Simulation summary

Within r2SCAN meta-GGA, thortveitite-type Sc2Ge2O7 in C2/m is found to have a density of states effective mass for electrons of 2.8 m₀, an electron effective density of states (Nc) at 300 K of 1.2e+20 per cm³, a ΔE to next CB of 0.26 eV, a valence-band hole effective mass of 6.6 m₀, a hole density-of-states effective mass of 12 m₀ and a valence band effective density of states N$_v$ at 300 K of 1e+21 per cm³. Within r2SCAN+U+rVV10, Pb3VBr2Cl6 in C2/m is found to have a density of states effective mass for electrons of 1.1 m₀, an electron effective density of states (Nc) at 300 K of 3.1e+19 per cm³, a splitting between the lowest CB and the next like-spin CB of 0.26 eV, a hole density-of-states effective mass of 16 m₀, a valence band effective density of states N$_v$ at 300 K of 1.6e+21 per cm³ and a separation of the two highest valence bands in the VBM spin channel of 0.01 eV.